Q: What does ωB97M-V//ωB97X-D3(BJ) give for gaseous TeO(OH)2 (name: dihydroxooxotellurium) (remark: not checked against measurements)?
A: The vertical ionisation energy (VIE) is 10.43 eV, the adiabatic IE is 9.97 eV, the EA_ad is 1.17 eV and the vertical electron detachment energy of the anion is 2.87 eV.